DFT results

Q: What does r2SCAN give for the Lu-Fe-Zn compound Lu4FeZn3 (No. 123)?
A: The elastic constant C33 is 114.3 GPa, the elastic constant C44 is 62.43 GPa, the Poisson's ratio (Hill average) is 0.260, the longitudinal speed of sound in a polycrystal is 3.775 km/s, the transverse speed of sound in a polycrystal is 2.150 km/s and the elastic Debye temperature is 263.2 K.

Task: estimate the HSE06 result for the lanthanum zinc germanide LaZnGe (No. 194).
Answer: elastic constant C33 114.8 GPa, elastic constant C44 59.02 GPa, Poisson's ratio (Hill average) 0.190, longitudinal speed of sound in a polycrystal 4.822 km/s, transverse speed of sound in a polycrystal 2.982 km/s and elastic Debye temperature 343.0 K

Q: What does r2SCAN give for MgPbSnSe3 (P3m1) (on the lattice of MgPbSnS3)?
A: The elastic constant C33 is 125.1 GPa, the elastic constant C44 is 63.38 GPa, the Poisson's ratio (Hill average) is 0.317, the longitudinal speed of sound in a polycrystal is 4.457 km/s, the transverse speed of sound in a polycrystal is 2.306 km/s and the elastic Debye temperature is 270.3 K.

Q: What does PBEsol give for La2CdZnP2O2 (No. 115) (in the La2CdZnAs2O2 lattice)?
A: The elastic constant C33 is 84.07 GPa, the elastic constant C44 is 18.10 GPa, the Poisson's ratio (Hill average) is 0.286, the longitudinal speed of sound in a polycrystal is 4.184 km/s, the transverse speed of sound in a polycrystal is 2.292 km/s and the elastic Debye temperature is 284.0 K.

Q: What does PBEsol give for RuO2 (P42/mnm)?
A: The elastic constant C33 is 579.0 GPa, the elastic constant C44 is 115.4 GPa and the Poisson's ratio (Hill average) is 0.347.

Task: estimate the PBEsol result for PdAu6Al (I4/mmm).
Answer: elastic constant C33 198.1 GPa, elastic constant C44 42.41 GPa, Poisson's ratio (Hill average) 0.406, longitudinal speed of sound in a polycrystal 3.616 km/s, transverse speed of sound in a polycrystal 1.441 km/s and elastic Debye temperature 191.5 K

Task: estimate the PBEsol result for Hf2NbGe2 (P4/mbm).
Answer: elastic constant C33 239.4 GPa, elastic constant C44 120.4 GPa, Poisson's ratio (Hill average) 0.234, longitudinal speed of sound in a polycrystal 5.163 km/s, transverse speed of sound in a polycrystal 3.043 km/s and elastic Debye temperature 385.7 K

Q: What does r2SCAN give for TiMo2AlC2 (P63/mmc)?
A: The elastic constant C33 is 393.2 GPa, the elastic constant C44 is 162.4 GPa, the Poisson's ratio (Hill average) is 0.249, the longitudinal speed of sound in a polycrystal is 7.942 km/s, the transverse speed of sound in a polycrystal is 4.593 km/s and the elastic Debye temperature is 661.7 K.

Q: What does r2SCAN give for the francium calcium phosphide Fr4CaP2 (No. 166)?
A: The elastic constant C33 is 26.23 GPa, the elastic constant C44 is 2.87 GPa, the Poisson's ratio (Hill average) is 0.356, the longitudinal speed of sound in a polycrystal is 1.916 km/s, the transverse speed of sound in a polycrystal is 0.905 km/s and the elastic Debye temperature is 80.48 K.

Q: What does r2SCAN give for the Y-Cu-Al compound Y5Cu4Al (No. 123)?
A: The elastic constant C33 is 111.8 GPa, the elastic constant C44 is 40.07 GPa, the Poisson's ratio (Hill average) is 0.282, the longitudinal speed of sound in a polycrystal is 4.637 km/s, the transverse speed of sound in a polycrystal is 2.555 km/s and the elastic Debye temperature is 305.7 K.

Q: What does PBEsol give for the La-Cr-Rh compound LaCrRh6 (No. 123)?
A: The elastic constant C33 is 268.4 GPa, the elastic constant C44 is 86.29 GPa, the Poisson's ratio (Hill average) is 0.306, the longitudinal speed of sound in a polycrystal is 5.312 km/s, the transverse speed of sound in a polycrystal is 2.808 km/s and the elastic Debye temperature is 379.5 K.

Task: estimate the PBEsol result for the magnesium zinc antimonide Mg2ZnSb2 (No. 156).
Answer: elastic constant C33 80.89 GPa, elastic constant C44 16.27 GPa, Poisson's ratio (Hill average) 0.323, longitudinal speed of sound in a polycrystal 3.911 km/s, transverse speed of sound in a polycrystal 1.999 km/s and elastic Debye temperature 230.2 K

Q: What does PBEsol give for the cesium rubidium gadolinium oxide CsRb3Gd4O8 (No. 166)?
A: The elastic constant C33 is 142.3 GPa, the elastic constant C44 is 28.75 GPa, the largest spin moment on one atom is 6.860 μB, the Poisson's ratio (Hill average) is 0.268, the longitudinal speed of sound in a polycrystal is 4.605 km/s and the transverse speed of sound in a polycrystal is 2.591 km/s.

Q: What does r2SCAN give for V4PbC2As (No. 187)?
A: The elastic constant C33 is 276.5 GPa, the elastic constant C44 is 86.31 GPa, the Poisson's ratio (Hill average) is 0.276, the longitudinal speed of sound in a polycrystal is 5.880 km/s, the transverse speed of sound in a polycrystal is 3.271 km/s and the elastic Debye temperature is 462.0 K.

Q: What does PBEsol give for the sodium indium aluminum selenide Na2InAlSe4 (No. 82)?
A: The elastic constant C33 is 21.65 GPa, the elastic constant C44 is 14.36 GPa, the Poisson's ratio (Hill average) is 0.365, the longitudinal speed of sound in a polycrystal is 3.117 km/s, the transverse speed of sound in a polycrystal is 1.436 km/s and the elastic Debye temperature is 159.0 K.

Task: estimate the PBEsol result for the Pt-Ni-Zn compound Pt2NiZn (No. 139) (ferromagnetically ordered).
Answer: elastic constant C33 266.6 GPa, elastic constant C44 106.7 GPa, largest spin moment on one atom 0.682 μB, Poisson's ratio (Hill average) 0.341, longitudinal speed of sound in a polycrystal 4.568 km/s and transverse speed of sound in a polycrystal 2.244 km/s